DFT results

According to HSE06 ΔSCF on r2SCAN+rVV10 geometries, a C atom (in C3H8N; bonded to 3 H and N) of reacted Zr(NEtMe)4 (split into C9H24N3Zr (on O and Si) and C3H8N (on Si)) on dried amorphous SiO$_{2}$ surface with strained, exposed Si and a free OH density of 1.4 nm⁻² (adsorbed at an areal density of 0.69/nm²) (remark: its lab check passed, but had no case like this; one small patch, and a learned potential made the glass; the surface is metastable, as it has a lower form; other products may be lower) has a core-level C 1s binding energy (from the vacuum level of the adsorbate-free surface, calibrated to one measured line) of 290.40 eV.